orthorhombic HfO2(100) on amorphous SiO2, Si atom (bonded to 5 O at 1.66 to 1.82 Å; bonded to the added O; 3.4 Å into the amorphous SiO2 from the interface) at interstitial O (charge -2; 4.1 Å into the amorphous SiO2 from the interface) in a stack
functional: PBEsol ΔSCF on HSE06 geometries
remark: atoms' shifts narrowly missed their lab check; one small model of the interface; atoms move off their sites; the frozen core made Si's shifts 12% too large in test molecules
Si 2p chemical shift due to final-state effects, relative to the same atom in the defect-free system: -0.23 eV